First-principles data

rev-vdW-DF2 gives the reaction MoH2Cp2(g) + 20 H2O(g) → Mo(s) + 10 CO2(g) + 26 H2(g) (remark: this method missed its lab check, putting depositions too far uphill) an electronic energy change of the reaction, ΔE of 8.04 eV, a ΔG at 200 °C with each gas at 1 bar of -3.93 eV, a ΔG at 300 °C with each gas at 1 bar of -5.51 eV and a ΔG at 400 °C with each gas at 1 bar of -7.16 eV. optB88-vdW//rev-vdW-DF2 gives the reaction Ru(CH2CHCHCH2)(PhEt)(g) + 4 CH3OH(g) → Ru(s) + 3 CH3CH2CHCH2(g) + 4 HCHO(g) (PhEt: ethylbenzene) (remark: this method missed its lab check, putting depositions too far uphill) an electronic energy change of the reaction, ΔE of 1.73 eV, a ΔG at 200 °C with each gas at 1 bar of -0.46 eV, a ΔG at 300 °C with each gas at 1 bar of -0.83 eV and a ΔG at 400 °C with each gas at 1 bar of -1.21 eV.